formula & space group & case & method & remark & result \\
\hline
4H-SiC & P6$_{3}$mc, no. 186 & defect pair of an As dopant on a Si site and a C vacancy defect, 4H polytype, charge +1, on the C site with 4 Si at 1.88 to 1.90 Å and the Si site with 4 C at 1.89 to 1.90 Å, atom: C with 3 Si at 1.86 to 1.88 Å and 1 As at 1.97 Å, 2.0 Å from the defect & r2SCAN ΔSCF & such values missed their lab check & C 1s BE shift referenced to the same crystallographic site in the pristine host 0.55 eV; C 1s core-level binding energy shift relative to the average over C sites in the perfect crystal 0.57 eV; initial-state C 1s binding-energy shift with respect to the corresponding site in the pristine crystal 0.75 eV; screening contribution to the C 1s binding-energy shift with respect to the corresponding site in the pristine crystal -0.20 eV \\
Si(100)-(2×1), with one H on each dimer atom & - & C atom (in C7H7O; bonded to 3 C) of reacted benzaldehyde (turned into C7H7O (with H from the slab, on Si)), coverage 0.85 per nm² & HSE06 ΔSCF on r2SCAN+rVV10 geometries & not checked against measurements; other products may be lower & core-level C 1s binding-energy shift (relative to C bonded to 3 C in gaseous benzaldehyde) -1.46 eV \\
alpha-quartz SiO$_{2}$ & P3$_{2}$21, no. 154 & defect pair of an As dopant on a Si site and a C dopant on a Si site, charge +1, atom: C with 3 O at 1.28 to 1.29 Å, part of the defect & HSE06 ΔSCF on r2SCAN geometries & such values missed their lab check & ΔE$_{B}$(C 1s) relative to C_Si (q = 0) 1.17 eV \\
β-Si3N4(0001) with 6.0 F and 6.0 NH per nm² & - & C atom (in C4H12HfO4; bonded to 3 H and O; C-O 1.45 Å) of reacted Hf(OMe)4 (turned into C4H12FHfO4 (with F from the slab, on Si)), adsorbed at a surface density of 0.67 × 10¹⁴ per cm² & HSE06 ΔSCF on r2SCAN+rVV10 geometries & not checked against measurements; other products may be lower & shift in carbon 1s binding energy from that of C bonded to 3 H and O in vapor-phase hafnium tetramethoxide -0.01 eV \\
non-crystalline HfO$_{2}$ carrying 6.7 OH per nm² of surface & - & C atom (bonded to 2 H and 2 C; one of 2 alike) of intact adsorbed BuNH2, adsorbed at a surface density of 0.84 × 10¹⁴ per cm² & PBEsol ΔSCF on r2SCAN+rVV10 geometries & not checked against measurements; one small patch, and a learned potential made the glass & core-level C 1s binding-energy shift (relative to C bonded to 2 H and 2 C in gaseous BuNH2, 1.52 and 1.53 Å from its heavy neighbours) -0.83 eV \\
Ru(0001) surface with a 1/4 ML p(2×2) oxygen adlayer in hcp hollow sites & - & C atom (bonded to 2 H and 2 C; one of 2 alike) of intact adsorbed BuOH, adsorbed at a surface density of 0.99 × 10¹⁴ per cm² & r2SCAN ΔSCF on r2SCAN+rVV10 geometries & not checked against measurements; the hole is probably overscreened in this small cell & core-level C 1s binding-energy shift (relative to C bonded to 2 H and 2 C in gaseous BuOH, 1.52 and 1.52 Å from its heavy neighbours, after adding the adsorbate-free surface's work function) -0.58 eV; final-state (screening) part of the C 1s shift (relative to C bonded to 2 H and 2 C in gaseous BuOH, 1.52 and 1.52 Å from its heavy neighbours, after adding the adsorbate-free surface's work function) -1.50 eV \\
bare Ir(111) & - & C atom (bonded to H and 2 C, and to Ir of the surface; one of 4 alike) of intact adsorbed benzotriazole, coverage 0.98 per nm² & PBEsol ΔSCF on r2SCAN+rVV10 geometries & not checked against measurements & core-level C 1s binding-energy shift (relative to C bonded to H and 2 C in gaseous benzotriazole, 1.38 and 1.41 Å from its heavy neighbours, after adding the adsorbate-free surface's work function) -0.42 eV \\
clean Mo(110) & - & C atom (in C4H9S; bonded to 2 H and 2 C; the lower in binding energy of 2 such) of reacted BuSH (split into C4H9S (on Mo) and H (on Mo)), adsorbed at a surface density of 0.89 × 10¹⁴ per cm² & PBEsol ΔSCF on r2SCAN+rVV10 geometries & not checked against measurements; other products may be lower & core-level C 1s binding-energy shift (relative to C bonded to 2 H and 2 C in gaseous BuSH, 1.52 and 1.53 Å from its heavy neighbours, after adding the adsorbate-free surface's work function) -1.21 eV \\
bare (100) face of TiN & - & C atom (bonded to H and 2 C, and to Ti of the surface) of intact adsorbed (benzene)(1,3-cyclohexadiene)ruthenium, adsorbed at a surface density of 0.86 × 10¹⁴ per cm² & PBEsol ΔSCF on r2SCAN+rVV10 geometries & not checked against measurements; partly dissociated, with a bond stretched by over 18% & core-level C 1s binding-energy shift (relative to C bonded to H, 2 C and Ru in gaseous Ru(C6H6)(chd), 1.41, 1.42 and 2.24 Å from its heavy neighbours, after adding the adsorbate-free surface's work function) -2.93 eV \\
amorphous Al2O3 with 7.2 OH per nm² & - & C atom (in C6H19AlN3; bonded to 3 H and N; C-N 1.48 Å; one of 2 alike) of reacted Al(NMe2)3 (turned into C6H19AlN3 (with H from the slab, on Al and O)), coverage 0.90 per nm² & PBEsol ΔSCF on r2SCAN+rVV10 geometries & not checked against measurements; one small patch, and a learned potential made the glass; the surface is metastable, as it has a lower form; other products may be lower & shift in carbon 1s binding energy from that of C bonded to 3 H and N in vapor-phase tris(dimethylamino)aluminum (TDMAA) 0.71 eV \\
bare Pt(111) & - & C atom (in C9H9O3Ru; bonded to 3 H and C) of the adsorbed product of the step Ru(dmbd)(CO)3 → C9H9O3Ru* + H* (Ru(dmbd)(CO)3 dissociates at a C-H bond of one of the diene's methyls; dmbd = 2,3-dimethylbutadiene), coverage 0.94 per nm² & PBEsol ΔSCF on r2SCAN+rVV10 geometries & not checked against measurements; the program warned about the relaxation's electronic state; the product may have lower forms & core-level C 1s binding-energy shift (relative to C bonded to 3 H and C in gaseous Ru(dmbd)(CO)3, after adding the adsorbate-free surface's work function) -1.08 eV \\
hydroxylated (0001) slab of wurtzite ZnO (bridging OH: 5.6 nm⁻²) & - & C atom (in C6H18HfN3; bonded to 3 H and N; one of 6 alike) of the adsorbed product of the step O-H* + Hf(NMe2)4 → O-Hf(NMe2)3* + HNMe2, adsorbed at a surface density of 0.92 × 10¹⁴ per cm² & HSE06 ΔSCF on r2SCAN+rVV10 geometries & not checked against measurements; the slab has an unscreened polarization field; the product may have lower forms & C 1s core-level shift with respect to C bound to 3 H and N in gas-phase Hf(NMe2)4 -1.97 eV \\
bare amorphous InGaZnO$_{4}$ substrate & - & C atom (bonded to H, 2 C and Ru; one of 8 alike) of intact adsorbed Ru(EtCp)2, adsorbed at a surface density of 0.86 × 10¹⁴ per cm² & HSE06 ΔSCF on r2SCAN+rVV10 geometries & not checked against measurements; one small patch, and a learned potential made the glass; a bond of the surface opens & core-level C 1s binding-energy shift (relative to C bonded to H, 2 C and Ru in gaseous Ru(EtCp)2, 1.43, 1.43 and 2.18 Å from its heavy neighbours) 1.36 eV \\
hydroxylated hexagonal La2O3(0001), with 10.0 OH per nm² & - & C atom (in C6H16HfN2; bonded to 3 H and C; one of 2 alike) of the adsorbed product of the step O-H* + O-Hf(NEtMe)3* → (O)2Hf(NEtMe)2* + HNEtMe (earlier: Hf(NEtMe)4 binds at O-H and loses NEtMe as HNEtMe), coverage 0.83 per nm² & r2SCAN ΔSCF on r2SCAN+rVV10 geometries & not checked against measurements; one of several forms of this termination; the surface is metastable, as it has a lower form; the product may have lower forms; a little less sure, as it converged slowly & C 1s photoelectron peak shift on the binding-energy scale, taking C bonded to 3 H and one C in vapor-phase TEMAH as zero -1.52 eV; final-state (screening) part of the C 1s shift (relative to C bonded to 3 H and C in gaseous Hf(NEtMe)4) -0.84 eV \\
cubic diamond (C) & - & defect pair of substitutional O and substitutional O, charge +2, atom: C with 3 C at 1.51 to 1.53 Å and 1 O at 1.53 Å, 1.5 Å from the defect & r2SCAN ΔSCF & such values missed their lab check & ΔE$_{B}$(C 1s) relative to the perfect crystal 3.44 eV; C 1s BE shift due to initial-state effects, relative to the perfect lattice 3.43 eV; final-state relaxation contribution to the C 1s BE shift from the perfect-lattice value 0.01 eV \\
clean Cu(111) & - & C atom (bonded to 3 H and Al; one of 2 alike) of intact adsorbed AlMe2F, adsorbed at a surface density of 1.14 × 10¹⁴ per cm² & PBEsol ΔSCF on r2SCAN+rVV10 geometries & not checked against measurements & core-level C 1s binding-energy shift (relative to C bonded to 3 H and Al in gaseous AlMe2F, after adding the adsorbate-free surface's work function) -2.27 eV \\
hydroxylated cubic bixbyite Y$_{2}$O$_{3}$(111) (3.1 bridging OH/nm²) & - & C atom (in C6H6N; bonded to H and 2 C; C-C 1.38 to 1.40 Å; one of 2 alike) of the adsorbed product of the step OH* + aniline → NHPh* + H2O, adsorbed at a surface density of 0.52 × 10¹⁴ per cm² & HSE06 ΔSCF on r2SCAN+rVV10 geometries & not checked against measurements; the product may have lower forms & core-level C 1s binding-energy shift (relative to C bonded to H and 2 C in gaseous aniline, 1.39 and 1.40 Å from its heavy neighbours) -0.85 eV \\
AlN(10-10), with one NH2 on each top Al and one H on each top N & - & C atom (in C4H10Al; bonded to 3 H and C; one of 2 alike) of the adsorbed product of the step N-H* + AlEt3 → N-AlEt2* + C2H6, coverage 1.08 per nm² & r2SCAN ΔSCF on r2SCAN+rVV10 geometries & not checked against measurements; the product may have lower forms & ΔBE(C 1s) vs. C bonded to 3 H and C in AlEt3(g) -1.40 eV; initial-state part of the C 1s shift (relative to C bonded to 3 H and C in gaseous AlEt3) -0.30 eV; final-state (screening) part of the C 1s shift (relative to C bonded to 3 H and C in gaseous AlEt3) -1.10 eV \\
polar-face SiO$_{2}$/4H-SiC interface model 3 & - & C atom (bonded to 4 Si at 1.80 to 1.88 Å; 2.6 Å from the defect's centre; 1.5 Å into the 4H-SiC from the interface at the Si face (0001) of 4H-SiC) at a C dangling bond (backed by three Si, a C adatom on the hollow site) (charge -1; 0.4 Å into the amorphous SiO2 from the interface at the Si face (0001) of 4H-SiC) in a stack & r2SCAN ΔSCF on HSE06 geometries & atoms' shifts narrowly missed their lab check; one small model of the interface & C 1s core-level shift (CLS) referenced to the same atom in the defect-free cell -0.72 eV \\
bare (110) face of RuAl & - & C atom (bonded to F, and to 2 Ru of the surface) of intact adsorbed CF, adsorbed at a surface density of 1.00 × 10¹⁴ per cm² & r2SCAN ΔSCF on r2SCAN+rVV10 geometries & not checked against measurements; at best metastable, as a reacted form is lower & C 1s binding energy shift relative to C bonded to 4 H in gas-phase CH$_{4}$, with the work function of the adsorbate-free surface added -0.60 eV; initial-state (IS) shift of the C 1s core-electron binding energy from that of C attached to 4 H in gaseous CH$_{4}$, corrected by adding the adsorbate-free surface's work function 4.40 eV; C 1s binding-energy shift due to final-state effects, relative to carbon bonded to 4 hydrogen atoms in gaseous CH$_{4}$, after adding the work function of the surface without adsorbates -5.00 eV \\
sinoite (Si$_{2}$N$_{2}$O) & - & defect pair of a C dopant on a N site and an O vacancy defect, charge -1, atom: C with 3 Si at 1.75 to 1.76 Å, part of the defect & r2SCAN ΔSCF & such values missed their lab check & ΔE$_{B}$(C 1s) relative to C_N (q = -1) 0.11 eV; initial-state contribution to the C 1s core-level shift relative to substitutional C on the N site in charge state -1 0.28 eV; final-state contribution to the C 1s core-level shift relative to C on the N site in charge state -1 -0.17 eV \\
bare (110) face of NiAl & - & C atom (bonded to H, C and S, and to Al of the surface; one of 2 alike) of intact adsorbed thiophene, adsorbed at a surface density of 1.08 × 10¹⁴ per cm² & RPBE ΔSCF on r2SCAN+rVV10 geometries & not checked against measurements & core-level C 1s binding-energy shift (relative to C bonded to H, C and S in gaseous thiophene, after adding the adsorbate-free surface's work function) -2.10 eV \\
bare CoSi2(111), ending in a Si-Co-Si trilayer & - & C atom (in C3H9Si; bonded to 3 H and Si; one of 3 alike) of reacted SiHMe3 (split into C3H9Si (on Co) and H (on Co and Si)), coverage 0.91 per nm² & r2SCAN ΔSCF on r2SCAN+rVV10 geometries & not checked against measurements; other products may be lower & core-level C 1s binding-energy shift (relative to C bonded to 3 H and Si in gaseous SiHMe3, after adding the adsorbate-free surface's work function) -1.62 eV; initial-state part of the C 1s shift (relative to C bonded to 3 H and Si in gaseous SiHMe3, after adding the adsorbate-free surface's work function) 0.56 eV; final-state (screening) part of the C 1s shift (relative to C bonded to 3 H and Si in gaseous SiHMe3, after adding the adsorbate-free surface's work function) -2.18 eV \\
bare, unpassivated (001) surface of the C54 polymorph of TiSi$_{2}$ & - & C atom (bonded to 2 F and C, and to Si of the surface) of intact adsorbed hexafluorobutadiene, adsorbed at a surface density of 0.64 × 10¹⁴ per cm² & RPBE ΔSCF on r2SCAN+rVV10 geometries & not checked against measurements; the thin slab distorts; the surface is metastable, as it has a lower form; at best metastable, as a reacted form is lower & binding-energy shift ΔE$_{B}$ of the C 1s level from that of C bound to 2 F and one C in gaseous C$_{4}$F$_{6}$ after addition of the adsorbate-free surface's work function φ -3.95 eV \\